GaSb, +0.8% uniaxial deformation along [001] by PBE+D3 -> lowest zone-centre optic mode frequency (negative when imaginary) 212.7 cm⁻¹
Cd3HgS2Se2 [Pmm2] by GGA-PBE (remark: doubtful: the gap is so narrow that the bands may be inverted) -> effective mass of electrons 0.04 m_e
ordered Ge0.5Si0.5O2 [I-4], -1% (001) biaxial strain by WC -> elastic strain energy 0.347 meV/atom, mean in-plane stress (negative in compression) -0.332 GPa
RhAl [P3m1] by GGA-PBEsol -> (ρλ)_ab 5.892 10⁻¹⁶ Ω m², c-axis resistivity–mean free path product 20.47 10⁻¹⁶ Ω m²
In2GaAlO6 [Cm], +1% (001) biaxial strain by LDA -> atomic volume 11.4 A^3/atom
HfTiS4 [I41/amd] by GGA-PBE -> lowest zone-centre optic mode frequency (negative when imaginary) -38.14 cm⁻¹
AuH [P6_3mc] by rSCAN -> DOS within ~0.2 eV of EF 0.110 states/eV per atom
BaSrZr2O6 [R3m] by GGA-PBE -> effective mass of electrons 0.53 m_e